{"compound": "tetragonal Pd5PbSi (001) surface", "space_group": "P4/mmm", "method": "r²SCAN", "remark": "on the Pd side of (001), next to Pd", "barrier to splitting adsorbed H2O in r2SCAN [eV]": 1.23, "barrier to splitting gaseous H2O in r2SCAN [eV]": 0.83, "energy of H2O's fragments side by side in r2SCAN [eV]": 0.09, "transition-state energy for splitting H2O in r2SCAN [eV]": 0.826}
{"compound": "monoclinic AcSc11Al12N24", "space_group": "Pm", "method": "r²SCAN", "bulk modulus [GPa]": 165}
{"compound": "Na2SnSe3", "space_group": "P21/c", "method": "r2SCAN+rVV10", "formation energy [eV per atom]": -0.93}
{"compound": "monoclinic In7V8SbO28", "space_group": "C2", "method": "r2SCAN+U", "volume [Å³ per atom]": 13.6}
{"compound": "monoclinic ScIn7V8O32", "space_group": "C2/m", "system": "NSP calculation", "method": "HSE06", "calculated band gap [eV]": 4.91}
{"compound": "Sc5SbTe4", "space_group": "R-3m", "method": "r²SCAN", "volume [Å³ per atom]": 25.6}
{"compound": "hexagonal LaPdGe", "space_group": "P63/mmc", "method": "r²SCAN", "formation energy [eV per atom]": -0.99}
{"compound": "tetragonal ScNbGe (001) surface", "space_group": "P4/nmm", "method": "r²SCAN", "remark": "on (001), next to Sc", "barrier to splitting adsorbed CH4 in r2SCAN [eV]": 1.12, "barrier to splitting gaseous CH4 in r2SCAN [eV]": 0.935, "energy of CH4's fragments side by side in r2SCAN [eV]": 0.07, "transition-state energy for splitting CH4 in r2SCAN [eV]": 0.94}
{"compound": "Er3Mg4", "space_group": "I4/mmm", "system": "interstitial H", "method": "r²SCAN", "remark": "4f moments left out", "change of the cell's net moment with one H atom added [μB]": 0.44}
{"compound": "Zr4InN2", "space_group": "Cmcm", "method": "r²SCAN", "formation energy [eV per atom]": -1.23}
{"compound": "tetragonal Cd2GeSiN4", "space_group": "I-4", "method": "r²SCAN", "remark": "no self-trapped carrier was found", "hole self-trapping energy [eV]": 0.00}
{"compound": "RbCrSe2", "space_group": "R3m", "method": "HSE06", "calculated least direct gap [eV]": 2.17}